Simulation summary

gaseous SnCl2, name: tin dichloride
functional: ωB97X-D3(BJ)
Sn–Cl interatomic distance (central atom to ligand): 2.349 Å
Cl–Sn–Cl angle: 98 degrees